{"formula": "interstitial Cu near the interface of amorphous HfO2 on amorphous InGaZn4O7", "case": "1.7 Å into the amorphous InGaZn4O7 from interface 2, bonded to 4 O at charge +3, bonded to 3 O + 2 Zn at charge +1", "xc": "HSE", "remark": "one site in one model; one charge is only metastable; the glass itself may hold the carrier; includes a wider rearrangement of the stack; the defect moves or rebonds away from this site; its depth differs with its charge; includes rebonding", "vertical level above valence band of amorphous InGaZn4O7 (charge +1 to +2) [eV]": 1.12, "relaxation energy after the vertical transition (charge +1 to +2) [eV]": 1.43, "mass-weighted displacement ΔQ between the charge states (+2/+1) [amu^½ Å]": 28.5}
{"formula": "near-interfacial C_i defect in an a-Al2O3/a-InGaZn4O7 stack", "case": "0.1 Å into the amorphous Al2O3 from interface 2, bonded to 2 O + 1 Zn at charge +3, bonded to 1 Ga + 1 O + 1 Zn at charge 0", "xc": "HSE", "remark": "one site in one model; the glass itself may hold the carrier; includes a wider rearrangement of the stack; the defect moves or rebonds away from this site; this method missed its lab check; includes rebonding", "vertical level above valence band of amorphous InGaZn4O7 (charge +3 to +2) [eV]": 2.58, "relaxation energy after the vertical transition (charge +3 to +2) [eV]": 2.03, "mass-weighted displacement ΔQ between the charge states (+3/+2) [amu^½ Å]": 4.3}